Calculations on an In substitutional on Sn in a sheet of Se4 Sn1 Ti1 (25% In doping) with PBEsol yield a work function of 5.79 eV.